compound, space group, functional, result
ordered Ni3Ge0.25Si0.75, "P4/mmm, #123", r²SCAN, volume 10.6 Å³ per atom
ordered Cs0.5Na0.5GeCl3, "C2/c, #15", r2SCAN+rVV10, quadrupole coupling size (Na) 2.56 MHz; highest NQR line (Na) 1.30 MHz; field gradient Vzz (Ge) -12.5 ×10²¹ V/m²; field gradient's asymmetry (Ge) 0.31; quadrupole coupling size (Ge) 59.1 MHz; highest NQR line (Ge) 9.78 MHz